With transition-state theory on optB88-vdW//r²SCAN+rVV10 (no better than guessing on published processes), we obtain for the initial uptake of bis(ethylbenzene)molybdenum after the inhibitor trimethoxy(propyl)silane (100 Pa; a full layer wherever it stays) on adsorbate-free TiN(100) paired with non-crystalline SiO2 bearing 4.1 OH per square nanometre (p_precursor = 10 Pa) (remark: r2SCAN+rVV10 missed its lab check on sticking probabilities; first steps on ideal surfaces, not a film's selectivity; one patch of a glass that a learned potential made; the limits are for a further step that takes 1 s or no time; the slab has a lower form; this approach missed its lab check on selectivity; uptake on SiO2 is rough; uptake on TiN(100) may be too high) a lower limit of the base-10 logarithm of the rate of uptake on TiN(100) relative to that on SiO2 at 150 °C of -16.8 and a log10(r_TiN(100)/r_SiO2) upper bound (150 °C) of -13.6.